Calculated properties

OFR2 gives Ta4GeP3 (C2, no. 5) a density of states within about 0.4 eV of the Fermi level of 0.472 states/eV per atom.
HSE06 hybrid DFT gives CaPtLi2 (P4/mmm) a volume of 20 Å³ per atom.
MACE-MPA-0 (machine-learned potential) gives In2SbBi (I-42d, no. 122) a volume of 38 Å³ per atom.
HSEsol predicts that AsTe (I4/mmm, no. 139) has a lowest optical phonon at the zone centre (negative if imaginary) of 21.95 cm⁻¹.
DFT (PBEsol) predicts that ZrTiGe2O8 (I-4, no. 82) has a highest zone-centre vibration of the computed cell of 773.2 cm⁻¹ and an energy of mixing from ZrGeO4 and TiGeO4 in the I41/a structure of 16.47 meV/atom.
r2SCAN meta-GGA gives CdPb2SSe2 (Cmc21, no. 36) a mean electron effective mass of 0.26 electron masses.
MACE-MPA-0 (machine-learned potential) gives L12-ordered Fe3Pt ((111) biaxial strain, ε∥ = +3%, ε⊥ = 0) a lowest optical phonon at the zone centre (negative if imaginary) of 110.8 cm⁻¹.
r2SCAN meta-GGA predicts that ZrNbCSn (P-3m1, no. 164) has a resistivity from phonons at 300 K (in the basal plane) of 17.89 μΩ cm, a resistivity from phonons at 300 K (along c) of 74.10 μΩ cm, an electron-phonon coupling constant λ of 0.481 and an electrons' mean free path at 300 K of 7.219 nm.